Computed values

When the reaction O-H* + Ru(EtCp)2 → O-Ru(EtCp)* + EtCpH (Ru(EtCp)2 = bis(ethylcyclopentadienyl)ruthenium) at a full inhibitor layer of 3-hexyne (bound by hexyne + H* → C6H11*; 2.5 per nm²) on amorphous HfO2 with 6.7×10¹⁴ OH/cm² (1.19 nm² cell) is calculated with HSE06-D3(BJ)//r2SCAN+rVV10 (remark: not checked against measurements; from a constrained structure, not a true saddle; one patch of a glass that a learned potential made), the transition-state energy referenced to the reactants at infinite separation is 2.20 eV, the reaction barrier from the adsorbed state is 2.95 eV and the shift of the transition-state energy by the inhibitor, inhibited less uninhibited surface, each at its best site is 1.47 eV. We ran HSE06 on r2SCAN geometries on slip by 1/3[-12-10] on (10-10) in Si (space group P63/mmc) (between atomic planes 1.11 Å apart, between its closer planes) (remark: not checked against measurements) and found that its unstable stacking-fault energy, relaxed only along the normal is 2391 mJ/m².